Computed values

- anti-Ruddlesden–Popper Ca4As2O in I4/mmm: PBEsol Debye characteristic temperature from elastic data 415.2 K